DFT results

Q: What does r2SCAN meta-GGA give for monoclinic Zr4C2ON (space group P2/m, No. 10) (remark: metallic, and in good metals electrons carry most of the heat)?
A: The Pugh's ductility index (B/G) is 1.50, the longitudinal sound velocity is 7.93 km/s, the shear wave velocity is 4.71 km/s, the average speed of sound is 5.22 km/s, the Debye characteristic temperature is 667 K and the amorphous limit of the lattice thermal conductivity is 1.8 W/m-K.

Q: What does r2SCAN+U give for gillardite (Cu3NiO6H6Cl2)?
A: The Pugh's ductility index (B/G) is 2.98, the longitudinal sound velocity is 5.43 km/s, the shear wave velocity is 2.62 km/s, the average speed of sound is 2.94 km/s, the Debye characteristic temperature is 401 K and the amorphous limit of the lattice thermal conductivity is 1.2 W/m-K.

Q: What does r2SCAN meta-GGA give for orthorhombic Ga5Ir6Mn (space group Immm, No. 71) (remark: metallic, and in good metals electrons carry most of the heat)?
A: The Pugh's ductility index (B/G) is 2.59, the longitudinal sound velocity is 4.87 km/s, the shear wave velocity is 2.46 km/s, the average speed of sound is 2.75 km/s, the Debye characteristic temperature is 342 K and the amorphous limit of the lattice thermal conductivity is 0.94 W/m-K.

Task: estimate the r2SCAN meta-GGA result for La2CoRuSi2 (space group P-4m2) (remark: metallic, and in good metals electrons carry most of the heat).
Answer: Pugh's ductility index (B/G) 1.48, longitudinal sound velocity 4.22 km/s, shear wave velocity 2.52 km/s, average speed of sound 2.79 km/s, Debye characteristic temperature 302 K and amorphous limit of the lattice thermal conductivity 0.68 W/m-K

Task: estimate the r2SCAN+rVV10 result for orthorhombic C4H7NO2S (space group P212121, No. 19).
Answer: Pugh's ductility index (B/G) 2.07, longitudinal sound velocity 4.42 km/s, shear wave velocity 2.39 km/s, average speed of sound 2.67 km/s, Debye characteristic temperature 384 K and amorphous limit of the lattice thermal conductivity 1.2 W/m-K

Task: estimate the r2SCAN meta-GGA result for Cu2Ru3O8 (space group C2/m).
Answer: Pugh's ductility index (B/G) 2.51, longitudinal sound velocity 5.99 km/s, shear wave velocity 3.06 km/s, average speed of sound 3.42 km/s, Debye characteristic temperature 461 K and amorphous limit of the lattice thermal conductivity 1.4 W/m-K

Task: estimate the r2SCAN+rVV10 result for monoclinic EuK2GeSe5 (space group P21/c, No. 14).
Answer: Pugh's ductility index (B/G) 1.99, longitudinal sound velocity 3.24 km/s, shear wave velocity 1.78 km/s, average speed of sound 1.98 km/s, Debye characteristic temperature 193 K and amorphous limit of the lattice thermal conductivity 0.41 W/m-K

Q: What does r2SCAN meta-GGA give for hexagonal plutonium(III) fluoride (space group P63/mmc, No. 194)?
A: The Pugh's ductility index (B/G) is 3.14, the longitudinal sound velocity is 4.43 km/s, the shear wave velocity is 2.10 km/s, the average speed of sound is 2.36 km/s, the Debye characteristic temperature is 298 K and the amorphous limit of the lattice thermal conductivity is 0.87 W/m-K.

Q: What does r2SCAN meta-GGA give for triclinic Ta3Y7O18 (space group P-1, No. 2)?
A: The Pugh's ductility index (B/G) is 1.95, the longitudinal sound velocity is 6.53 km/s, the shear wave velocity is 3.60 km/s, the average speed of sound is 4.02 km/s, the Debye characteristic temperature is 512 K and the amorphous limit of the lattice thermal conductivity is 1.4 W/m-K.

Q: What does r2SCAN meta-GGA give for SrTi2F10 (space group C2/c)?
A: The Pugh's ductility index (B/G) is 2.29, the longitudinal sound velocity is 4.84 km/s, the shear wave velocity is 2.54 km/s, the average speed of sound is 2.84 km/s, the Debye characteristic temperature is 361 K and the amorphous limit of the lattice thermal conductivity is 1.0 W/m-K.

Task: estimate the r2SCAN meta-GGA result for tetragonal PdLa2N2 (space group I4/mmm, No. 139).
Answer: Pugh's ductility index (B/G) 2.21, longitudinal sound velocity 4.93 km/s, shear wave velocity 2.62 km/s, average speed of sound 2.93 km/s, Debye characteristic temperature 333 K and amorphous limit of the lattice thermal conductivity 0.83 W/m-K

Task: estimate the r2SCAN meta-GGA result for tetragonal GaZn2LiSe4 (space group I-42m, No. 121).
Answer: Pugh's ductility index (B/G) 2.10, longitudinal sound velocity 4.25 km/s, shear wave velocity 2.29 km/s, average speed of sound 2.56 km/s, Debye characteristic temperature 268 K and amorphous limit of the lattice thermal conductivity 0.61 W/m-K

Q: What does r2SCAN meta-GGA give for orthorhombic AlNiMgLa (space group Amm2, No. 38) (remark: metallic, and in good metals electrons carry most of the heat)?
A: The Pugh's ductility index (B/G) is 1.76, the longitudinal sound velocity is 4.78 km/s, the shear wave velocity is 2.72 km/s, the average speed of sound is 3.02 km/s, the Debye characteristic temperature is 329 K and the amorphous limit of the lattice thermal conductivity is 0.76 W/m-K.

Q: What does r2SCAN meta-GGA give for cubic PdMg6O8 (space group Fm-3m, No. 225)?
A: The Pugh's ductility index (B/G) is 1.38, the longitudinal sound velocity is 8.29 km/s, the shear wave velocity is 5.03 km/s, the average speed of sound is 5.56 km/s, the Debye characteristic temperature is 769 K and the amorphous limit of the lattice thermal conductivity is 2.2 W/m-K.

Q: What does r2SCAN+rVV10 give for triclinic Ti2AgTe4 (space group P-1, No. 2)?
A: The Pugh's ductility index (B/G) is 2.13, the longitudinal sound velocity is 3.41 km/s, the shear wave velocity is 1.83 km/s, the average speed of sound is 2.05 km/s, the Debye characteristic temperature is 206 K and the amorphous limit of the lattice thermal conductivity is 0.45 W/m-K.

Task: estimate the r2SCAN meta-GGA result for orthorhombic Cd4OS3 (space group Pmn21, No. 31).
Answer: Pugh's ductility index (B/G) 4.16, longitudinal sound velocity 4.23 km/s, shear wave velocity 1.80 km/s, average speed of sound 2.04 km/s, Debye characteristic temperature 214 K and amorphous limit of the lattice thermal conductivity 0.54 W/m-K